Calculated properties

[r2SCAN] NaNb2CO2 (P63/mmc): net magnetic moment = 0.00 μB/atom
[r2SCAN] trigonal LiAlSi7As2 (P-3m1, #164): shear modulus = 34 GPa, Young's modulus = 87 GPa
[r2SCAN] Pd2Si (I4/mmm): formation energy = -0.62 eV/atom; vs measured: Pd2Si (P-62m): formation enthalpy = -240 kJ/mol (298 K)
[optB88-vdW] AlAsSe3 (Cmc21): volume = 25.3 Å³/atom
[the Boltzmann equation for a metal (on r2SCAN's electron-phonon coupling, with PBEsol's spin-orbit correction)] hexagonal LaTe (lanthanum monotelluride) (P63/mmc, #194), spin-orbit: if heavy: phonon-limited resistivity at 300 K in r2SCAN, with any correction for spin-orbit coupling = 41.68 μΩ cm, phonon-limited resistivity at 300 K along the best direction = 26.32 μΩ cm, ratio of the highest to the lowest resistivity by direction = 2.24, mean free path of electrons at 300 K in r2SCAN, with any correction for spin-orbit coupling = 6.6 nm, Drude lifetime of the electrons at 300 K in r2SCAN, with any correction for spin-orbit coupling = 13.1 fs, resistivity at 300 K of a square wire 8 nm wide in r2SCAN, with any correction for spin-orbit coupling = 36.4 μΩ cm
[r2SCAN, for the best-conducting or the mean polarisation] Sc4TaN5 (I4/m): energy of the lowest plasmon for the best-conducting or the mean polarisation = 2.14 eV
[r2SCAN] Ta2B (I4/m): shear modulus = 186 GPa, Young's modulus = 450 GPa
[r2SCAN] Cu2GaAlSe4 (I-4), temperature: 300: lattice thermal conductivity along c at 300 K by the Boltzmann equation in r2SCAN = 7.06 W/(m K)
[HSE06] trigonal SrGe8O2 (P-3m1, #164): volume = 20.9 Å³/atom
[r2SCAN] Ba2HfTaO6 (Fm-3m): net magnetic moment = 0.00 μB/atom
[r2SCAN+U] monoclinic Cu2Ta4O11 (P21/c, #14): density = 8.18 g/cm³, energy above competing phases = 19 meV/atom
[r2SCAN] TlCuHfS3 (Cmcm), temperature: 900, carriers: electrons, doping: 19: ratio of the best axis's peak power factor with electrons at 900 K by AMSET to the worst axis's at that doping = 76.1, peak figure of merit with electrons at 900 K for an assumed lattice = 0.79, electrons' deformation potential = 1.5 eV, electronic permittivity, as AMSET was given it = 8.7, static permittivity, as AMSET was given it = 34.9, polar phonon's effective energy = 23 meV
[r2SCAN+rVV10] orthorhombic NaBiCl4 (sodium tetrachlorobismuthate) (P21212, #18): volume = 27.8 Å³/atom
[PBEsol] tetragonal Zr4NbN2 (I4/mmm, #139): net magnetic moment = 0.00 μB/atom
[r2SCAN+U, with HSE06's ε∞] triclinic Na8Cu4Ti3SnO16 (P-1, #2): highest vibration at Γ, with the longitudinal shift = 678 cm⁻¹, static birefringence = 2.85
[r2SCAN, with independent particles] SrIr2CdBi2 (P-4m2), gap: HSE06, wavelength: 248, period: 100, width: 30, height: 150: film's refractive index n at 248 nm = 2.24, film's extinction coefficient k at 248 nm = 1.79